HSE06 gives a N-for-O substitution complexed with the O vacancy in IGZO (P2/m) (Ga and Zn ordered in rows, charge 0, spin 1/2, on the O site with 2 Ga and 2 Zn at a mean 1.99 Å and the O site with 2 Ga and 2 Zn at a mean 2.03 Å, about C1 symmetry, nucleus: N with 2 Ga at 1.86 to 1.92 Å and 2 Zn at 1.98 to 2.00 Å, part of the defect, 3.77 Å from the atom with the most spin) (remark: this charge is never the stable one) an isotropic hyperfine parameter A_iso of ¹⁴N of 18.6 MHz, a dipolar hyperfine coupling T of ¹⁴N (A∥ = A_iso + 2T) of 2.78 MHz, a CQ(¹⁴N) of 1.13 MHz, an asymmetry parameter of the electric-field-gradient (EFG) tensor of 0.51, a N↑ − N↓ in the atom's Voronoi cell of 0.056 electrons and a s contribution to the site's PAW-sphere spin magnetisation of 0.007 electrons.